Simulation summary

compound  symmetry  system  method  net spin moment of the cell [μB]  largest spin moment on one atom [μB]
rhombohedral potassium niobium oxide  R3m, #160  Y(Nb), 1 in 7  r²SCAN  2  0.223
Mg2GaAl3O8  R3m, #160  neutral V(Mg) (6-fold site), 56-atom cell  N12  2  0.411
MgSeO4  I-4  Nb substituting for Se, 1 in 8  GGA-PBEsol  1  0.219
InGa5Al2N8  P-4m2, #115  Si(N) (next to 1 Al and 3 Ga), 1 in 16  GGA-PBEsol  0.934  0.191